Computed values

With r²SCAN, we obtain for trigonal Ca₂MgO₃ in P-3m1 a direction-averaged hole mass mh (harmonic mean) of 0.935 mₑ, a G_VRH of 82.86 GPa, a Hill-averaged Young's modulus of 204.8 GPa, a C11 of 229.2 GPa and a C12 of 83.45 GPa. Calculations on orthorhombic TaVO₅ in Pmc2₁ with LAK (remark: doubtful) yield a direction-averaged hole mass mh (harmonic mean) of 6.151 mₑ. With LDA, we obtain for GaSeS in P1 a direction-averaged hole mass mh (harmonic mean) of 1.595 mₑ. Calculations on monoclinic AlGaTe₂ in Cm (under biaxial strain of -3% in the (001) plane) with GLLB-SC yield a direction-averaged hole mass mh (harmonic mean) of 0.395 mₑ. With PBEsol, we obtain for LaAlTiO5 in C2/c (+3% biaxial strain in the (001) plane) (remark: doubtful) a direction-averaged hole mass mh (harmonic mean) of 4.146 mₑ. With rVV10, we obtain for monoclinic PbH₃BCl₅NSi in P2₁/m a direction-averaged hole mass mh (harmonic mean) of 2.938 mₑ. With PBEsol, we obtain for tetragonal MgAg₂SnS₄ in P-42m a direction-averaged hole mass mh (harmonic mean) of 0.283 mₑ. With PBEsol, we obtain for orthorhombic Ga₅Al₃PSb₇ in Pmm2 (remark: doubtful: the gap is so narrow that the bands may be inverted) a direction-averaged hole mass mh (harmonic mean) of 0.079 mₑ. Calculations on rhombohedral AuVF₆ in R-3 with TM (remark: doubtful) yield a direction-averaged hole mass mh (harmonic mean) of 1.461 mₑ. With r²SCAN, we obtain for triclinic C₄H₁₀Se in P1 (under biaxial strain of +1.5% in the (010) plane) a direction-averaged hole mass mh (harmonic mean) of 4.157 mₑ. With LAK, we obtain for orthorhombic Mg₂La₃AlO₈ in Amm2 (remark: doubtful) a direction-averaged hole mass mh (harmonic mean) of 2.129 mₑ. With HSE06, we obtain for cubic Rb₂SiH₆ in Fm-3m ((111) in-plane biaxial strain of -3%, no out-of-plane cell relaxation) (remark: doubtful: two programs disagree under PBEsol) a direction-averaged hole mass mh (harmonic mean) of 1.333 mₑ. With TASK, we obtain for cubic MgZn₃Po₄ in P-43m a direction-averaged hole mass mh (harmonic mean) of 0.176 mₑ. With LDA, we obtain for orthorhombic Al₂B₄N₃As₃ in Amm2 (with the lattice vectors of Ga₂B₄N₃As₃) a direction-averaged hole mass mh (harmonic mean) of 0.389 mₑ. With LDA, we obtain for triclinic C₈H₁₂O₄ in P-1 (pressure: 2 GPa) (remark: doubtful) a direction-averaged hole mass mh (harmonic mean) of 2.181 mₑ. With r²SCAN, we obtain for monoclinic Rb₂Na₃Br₅ in C2/m (+1% strain along [001], no Poisson relaxation) (remark: doubtful: differences from other cells or methods may come from unequal k-meshes, smearings or other settings) a direction-averaged hole mass mh (harmonic mean) of 1.405 mₑ, an E_strained − E_unstrained of 0.299 meV per atom and a uniaxial stress (+ tensile, − compressive) of 0.263 GPa. Calculations on KNiO6I in P312 (-1.2% uniaxial strain along [0001]) with LDA yield a direction-averaged hole mass mh (harmonic mean) of 3.933 mₑ, an E_strained − E_unstrained of 0.429 meV per atom and a uniaxial stress (+ tensile, − compressive) of -0.676 GPa. Calculations on tetragonal BeGa₂Te₄ in I-4 ((001) in-plane biaxial strain of +2%, no out-of-plane cell relaxation) with PBEsol+D3(BJ) yield a direction-averaged hole mass mh (harmonic mean) of 0.238 mₑ. Calculations on Ag2SnWO6 in R3 with PBEsol (remark: doubtful) yield a direction-averaged hole mass mh (harmonic mean) of 2.611 mₑ. With r²SCAN, we obtain for lanthanum zirconium oxide pyrochlore (under biaxial strain of -1.2% in the (111) plane) (remark: doubtful) a direction-averaged hole mass mh (harmonic mean) of 0.830 mₑ. Calculations on XeC2O4F2 in C2/m (at 6 GPa) with HSE06+D3(BJ) (remark: doubtful) yield a direction-averaged hole mass mh (harmonic mean) of 2.659 mₑ. Calculations on HgAlBr4 in P-1 with LDA yield a direction-averaged hole mass mh (harmonic mean) of 1.138 mₑ. With TASK, we obtain for rhombohedral KAgC₂N₂ in R-3m (-2% strain applied along the [1-100] axis) (remark: doubtful) a direction-averaged hole mass mh (harmonic mean) of 3.468 mₑ. With PBEsol, we obtain for tetragonal CuTaF₆ in P4₂/mcm (remark: doubtful) a direction-averaged hole mass mh (harmonic mean) of 3.767 mₑ. With PBEsol, we obtain for KRhSe2 in R-3m (+2% uniaxial strain along [0001]) a direction-averaged hole mass mh (harmonic mean) of 1.202 mₑ, an E_strained − E_unstrained of 1.325 meV per atom and a uniaxial stress (+ tensile, − compressive) of 1.033 GPa. With PBEsol, we obtain for CuCaAlSe3 in Cm (remark: doubtful) a direction-averaged hole mass mh (harmonic mean) of 0.741 mₑ. Calculations on delta-oxovanadium(V) phosphate with vdW-DF3-opt1 (remark: doubtful) yield a direction-averaged hole mass mh (harmonic mean) of 6.195 mₑ. Calculations on Cs4HfO4 in C2/m with r²SCAN (remark: doubtful) yield a direction-averaged hole mass mh (harmonic mean) of 4.801 mₑ. Calculations on monoclinic TeSO₄ in C2/c (pressure: 2 GPa) with r2SCAN+D3(BJ) yield a direction-averaged hole mass mh (harmonic mean) of 2.693 mₑ. Calculations on hexagonal CaCdOS in P6₃mc with r²SCAN yield a direction-averaged hole mass mh (harmonic mean) of 0.570 mₑ. Calculations on SrLi6F8 in R-3 with r²SCAN (remark: doubtful) yield a direction-averaged hole mass mh (harmonic mean) of 4.629 mₑ. Calculations on Sr2CdZnO2Se2 in P3m1 (on the lattice of Sr2CdZnO2S2) with r²SCAN yield a direction-averaged hole mass mh (harmonic mean) of 0.491 mₑ, a G_VRH of 29.42 GPa, a Hill-averaged Young's modulus of 78.91 GPa, a C11 of 128.7 GPa and a C12 of 73.08 GPa.